Computed values

Task: estimate the r2SCAN+rVV10 result for LaZn3As3 (P63/m).
Answer: ΔE(VB1–VB2) 0.27 eV